Calculated properties

Task: estimate the DFT-PBE result for the (010) face of AcOs [#63].
Answer: work function Φ 2.5 eV